Simulation summary

Within HSE06-D3(BJ)//r²SCAN+rVV10, the reaction O-H* + SiH2Cl2 → O-SiH2Cl* + HCl on amorphous Al₂O₃ film surface with an areal OH density of 7.2/nm² (1.11 nm² surface unit cell) (remark: r2SCAN+rVV10 missed its lab check on barriers; one patch of a glass that a learned potential made; other bonds change too; the saddle covers only part of the step; the slab has a lower form) is found to have a transition-state energy (relative to the separated reactants) of -1.04 eV.
The reaction O-H* + HfI4 → O-HfI3* + HI on β-Si₃N₄(0001) surface terminated with 6.0 OH nm⁻² and 6.0 NH nm⁻² (1.50 nm² surface unit cell) was studied in HSE06-D3(BJ)//r²SCAN+rVV10 (remark: r2SCAN+rVV10 missed its lab check on barriers; a lower path may exist; the slab has a lower form), where its transition-state energy (relative to the separated reactants) equals -0.21 eV.